With PET-MAD-S 1.6 (machine-learned potential), we obtain for Sn4Au4SrBa3 (C2/m, no. 12) an elastic Debye temperature of 182.0 K.

Calculations on Al5PSb2As2 (Cm) with HSE06@PBE yield a theoretical band gap of 1.44 eV.

Calculations on Cl at the Se position (Cl_{Se}) in HgLiFrSe2 (I-4m2, no. 119) (1 out of 10) with r²SCAN yield a substitution energy of -0.18 eV.

Calculations on PbSnCd2P3Sb (P1, no. 1) with revTPSS (remark: doubtful: it includes the strain energy of another functional's geometry) yield a formation energy of 0.10 eV per atom.

With r²SCAN, we obtain for Ga at the Pb position (Ga_{Pb}) (8-fold site) in orthorhombic perovskite lead zirconate (Pbam, no. 55) (1 out of 8) a net spin moment of the cell of 1 μB and a largest spin moment on one atom of 0.183 μB.

Calculations on a (110)-oriented surface of Ni3Y2 (Cmce, no. 64) (d_slab = 8.8 Å) with MS1 yield a work function of 3.27 eV.

Calculations on Sn at the P position (Sn_{P}) in chalcopyrite magnesium germanium phosphide (1 out of 16) with r²SCAN yield a substitution energy of 2.00 eV.

Calculations on the neutral Nb vacancy (V_{Nb}) in a sheet of AgNbTaS4 (28-atom supercell) with r2SCAN+SOC (remark: doubtful) yield a work function of 6.17 eV.